DFT-LDA run on cubic KTaO3 finished: m_e* = 0.37 m0; vs experimental value: electron mass 0.5 m_e (density-of-states, degenerate n-type, Schottky barrier tunnelling)
r2SCAN meta-GGA run on B-Ta2O5 finished: m_e* = 1.98 m0
GGA-PBEsol run on AlGaN2 (P3m1) finished: m_e* = 0.23 m0
r2SCAN meta-GGA run on NiAg2Mn2O6 (R3), at 4 GPa finished: m_e* = 1.20 m0
DFT-LDA run on Ba2BiAsO6 (Fm-3m) finished: m_e* = 0.30 m0
DFT-LDA run on NaNbS2 (P-6m2), ε_biax = -1% in the (0001) plane finished: m_e* = 0.49 m0
sX-LDA run on LiCd2AlSe4 (I-4) finished: m_e* = 0.18 m0
GGA-PBEsol run on Bi2YS4Cl (C2/m) finished: m_e* = 0.24 m0
GGA-PBEsol run on Mg4CdBeS6 (P2/m) (remark: doubtful) finished: m_e* = 0.33 m0
r2SCAN meta-GGA run on SbAlO3 (Cm) finished: m_e* = 0.42 m0
HSE06 hybrid DFT run on rock-salt AlN, +1.5% strain along the [001] axis, no transverse cell relaxation finished: m_e* = 0.38 m0
HSE06 hybrid DFT run on KAgCrO4 (I-4) finished: m_e* = 1.48 m0